Calculated properties

compound & space group & case & theory & remark & result \\
\hline
reaction Al(C2H5)(acac)* → Al(C2H5)* + acac* on Al/Cu-terminated η2-CuAl(001) (axes b < c < a) & - & acac: acetylacetonate & RPBE//rev-vdW-DF2 & - & E$_a$ from the adsorbed reactant 1.34 eV \\
a-Ga-Zn-O (cation ratio Ga:Zn = 1:1) & - & O atom (bonded to 1 Ga and 3 Zn; 3.61 Å from the defect) at interstitial H (charge +1; as a hydroxyl; nearest metals Zn at 2.3 Å, Zn at 2.4 Å, Zn at 2.4 Å, Zn at 2.6 Å and Ga at 3.6 Å) & LAK on r2SCAN geometries & such values missed their lab check; a learned potential made the glass & C_Q(¹⁷O) 3.12 MHz \\
a-InGaZnO (In:Ga:Zn = 3:2:1) & - & In atom (with a share of the trapped electrons; neighbours O at 2.18, 2.19 and 2.36 Å; nearest metal Zn at 3.01 Å; 2.35 Å from the defect) at an O vacancy holding one H (charge -1; as H on metal; the missing O was bonded to 4 In; nearest metals In at 1.9 Å, In at 2.1 Å, In at 2.4 Å, In at 2.9 Å and Ga at 3.5 Å) & DFT-r2SCAN & not checked against measurements; a learned potential made the glass; it may ionize in a larger cell; metals trap two of the electrons, and in HSE06 such forms are almost never as stable as charge +1; without the cell's charged background, about 0.2 eV higher per unit of positive charge; with the core hole its sign may differ & initial-state In 1s binding energy relative to the average for indium in the defect-free film -0.14 eV; In 1s binding energy shift in the initial-state approximation, relative to the same atom without the defect -0.24 eV \\
a 2-atom Zn cluster on a free monolayer of MoS2, with one top S in 16 missing & - & lowest form found, unreacted with the surface & HSE06+D3(BJ)//r2SCAN+rVV10 & the same calculation in r2SCAN+rVV10 missed its lab check; the flat form isn't level & mean adsorption energy per atom relative to free atoms (positive = exothermic) 1.29 eV \\
Si2Cl6 adsorbed on amorphous HfO2 with 6.7 F per nm² & - & coverage 0.84 per nm², intact & r2SCAN+rVV10 & one small patch, and a learned potential made the glass; the surface is metastable, as it has a lower form; at best metastable, as a reacted form is lower in r2SCAN+rVV10 & E$_{def}$,surf 0.14 eV; molecular deformation energy on adsorption 0.15 eV; E$_{int}$ between the deformed adsorbate and surface -1.38 eV; non-local dispersion part of the adsorption energy -0.63 eV \\
initially bare Mo(110), then modified (added N: 4.8 per nm²) & - & recoil ejection of N from the surface, kick along the outward normal to the N atom, which has 3 N-Mo bonds to the surface and is outermost, 0.84 nm² cell at 0 K & DFT-r2SCAN & this method missed its lab check on differences between elements' cohesive energies & neutral N removal energy at frozen geometry 7.15 eV \\
the gas-phase ion-pair formation e⁻ + InCl2(hfac) → InCl(hfac)⁺ + Cl⁻ + e⁻ & - & hfac: hexafluoroacetylacetonato & B2GP-PLYP-D3(BJ)//ωB97X-D3(BJ) & not checked against measurements & thermochemical threshold E$_{th}$(0 K) 8.03 eV \\
α-cristobalite SiO$_2$(101) with single silanols (one OH per surface Si) at 4.9 per nm² & - & reaction O-AlEt2* + O3 → O-AlEt(CH2CH2-OOOH)* (oxidant's insertion; following O-H* + AlEt3 → O-AlEt2* + C2H6; the grafted Al is bonded to one O and one OH of the surface), 1.63 nm² simulation cell & transition-state theory on rev-vdW-DF2//r2SCAN+rVV10 & not checked against measurements; a higher saddle may lie on the way; a lower path may exist; a spin crossing wasn't calculated; a structure isn't fully relaxed; an electron probably moves on adsorption; its electronic state is in doubt; one determinant describes ozone poorly; the surface has already gained unpaired spins & log₁₀ of the first-order rate constant for reaction from the adsorbed state, in s⁻¹, at 100 °C 3.6; log₁₀ of the first-order rate constant for reaction from the adsorbed state, in s⁻¹, at 200 °C 5.2; log₁₀ of the first-order rate constant for reaction from the adsorbed state, in s⁻¹, at 300 °C 6.3; log₁₀ of the first-order rate constant for reaction from the adsorbed state, in s⁻¹, at 400 °C 7.0 \\
ordered Mg$_{0.5}$Zn$_{0.5}$Se & P$\bar{4}$m2, No. 115 & Sn at the Mg position (Sn$_\text{Mg}$), ordered phase of the alloy & DD-RSH-CAM & - & distance between Sn and its nearest neighbor Se in the +2 charge state 2.54 Å; magnitude of the Sn displacement from its lattice site for defect charge +2 0.01 Å; distance between Sn and its nearest neighbor Se in the 0 charge state 2.79 Å; magnitude of the Sn displacement from its lattice site for defect charge 0 0.02 Å \\
interstitial O in the near-interface region of the Al$_2$SiO$_5$/GaN(0001) system & - & 1.3 Å into the GaN from interface 2, the N face, (000-1), of GaN against Al2SiO5, bonded to 4 Ga at charge +2, bonded to 3 Ga at charge -2 & DFT-HSE06 & one site in one model; a metastable level; includes a wider rearrangement of the stack; the defect moves or rebonds away from this site; its depth differs with its charge; this method missed its lab check; includes rebonding & mass-weighted displacement ΔQ between charge states +2 and +1 17.0 amu^½ Å \\
B on Si's site near the interface of HfO2 on Si(001) & - & 3.1 Å into the Si from interface 1, the upper (001) face of Si against HfO2 & DFT-HSE06 & one site in one model; this method missed its lab check & thermodynamic charge-state transition energy (0/-1) from the top of the silicon valence band 0.13 eV \\
single Cd atom on freestanding monolayer 1H-WSe$_2$ with one W and three adjacent Se atoms removed from the upper face & - & deposited from above, final relaxed position, 77 atoms in the periodic sheet & r2SCAN+rVV10 & - & HOMO energy relative to the vacuum level on the atom's side -5.16 eV; lowest unoccupied molecular orbital (LUMO) energy with respect to the vacuum on the atom's side of the sheet -4.53 eV \\